{"formula": "adsorbed atomic Cl on Al-terminated RuAl(100) precovered with CH3 at 5.6 × 10¹⁴ cm⁻²", "case": "1.07 nm² surface supercell", "xc": "rev-vdW-DF2", "net atoms-in-molecules (AIM) charge of the adsorbate [e]": -0.84, "work function change upon adsorption, ΔΦ [eV]": 0.22, "top harmonic vibrational frequency of the adsorbed species [cm^-1]": 225}